First-principles data

Calculations on adsorbed N2O on bare Cu(100) (coverage 0.99 per nm², intact) with r2SCAN+rVV10 (remark: at best metastable, as a reacted form is lower in r2SCAN+rVV10) yield a min. d(N–Cu), adsorbate N to surface Cu of 1.90 Å, a min. d(O–Cu), adsorbate O to surface Cu of 1.93 Å, a largest N-O bond length change upon adsorption of 0.143 Å and a largest change in N-N bond length on adsorption of 0.135 Å.